Calculated properties

The (100) surface of ZrTaN$_3$ [Pnma] (slab thickness = 11.4 Å) was studied in r²SCAN+D3(BJ)-ATM, where its electron affinity equals 5.09 eV.

Within HSE06, the (100) surface of Ti$_3$AuAl$_2$ [Cmmm] (slab thickness = 5.8 Å) is found to have a density of electronic states g(E) within roughly 0.2 eV on either side of the Fermi level of 0.619 states/eV per atom.